Calculated properties

* am-Ga2O3, Ga atom (bonded to 5 O at 1.91 to 1.99 Å), defect-free quenched configuration #2: LAK on r2SCAN geometries (remark: such values missed their lab check; a learned potential made the glass) ⁷¹Ga quadrupole coupling C_Q (eQV_zz/h) 16.4 MHz